Computed values

| formula | space group | system | method | remark | result | experiment |
|---|---|---|---|---|---|---|
| 2H-AuAlO2 | P63/mmc | Si substituting for Al, 1 in 8 | PET-OMat-S (machine-learned potential) | - | ΔE_sub 1.94 eV | - |
| S3TeW2 | #26 | 2D form, 1 layer | r²SCAN+rVV10 | - | calculated minimum direct energy gap 1.746 eV | - |
| α-quartz GeO2 (0001) surface | #152 | 9.4 Å film | DFT-LDA | - | γ_surf 1.15 J m⁻² | - |
| rutile O2Ti (100) surface | - | 11.5 Å film | rSCAN | doubtful: it includes the strain energy of another functional's geometry | γ_surf 1.00 J m⁻² | O2Ti (rutile, P42/mnm): mean surface energy = 2.2 J/m² (anhydrous surface) |
| W3TaS7Se | P3m1 | - | PBE+D3(BJ) | - | a-axis lattice constant 3.206 Å; lattice constant c 24.25 Å | - |
| Sr2TiNbO6 | P4/mmm | Pb substituting for Ti, 1 in 4 | r²SCAN | - | D(E) averaged from about 0.4 eV below to about 0.4 eV above E_F 0.170 states/eV per atom | - |
| NbS2SeTeW | - | 2D form | GGA-PBE | doubtful | D(E) averaged from about 0.4 eV below to about 0.4 eV above E_F 0.497 states/eV per atom | - |
| C2SiZr (11-20) surface | #186 | 8.3 Å film | optB88-vdW | doubtful: it includes the strain energy of another functional's geometry | γ_surf 1.42 J m⁻² | - |